Computed values

diamond-cubic Ge [Fd-3m], complex formed by a vacancy and a vacancy, at the measured lattice, charge -2, spin 1, about C2h symmetry, nucleus: Ge with 3 Ge at 2.48 to 2.52 Å, with the most spin, mean of 4 alike
functional: DD-PBE0 on HSE06 geometries
remark: the ground state is unsure; probably depends on the cell's size
spin-up minus spin-down electron count in the atom's Voronoi cell: 0.123 electrons